Computed values

| Compound | System | Method | Magnetic moment per atom [μB per atom] |
|---|---|---|---|
| Ni (111) | 8.1 Å slab | r2SCAN | 0.8 |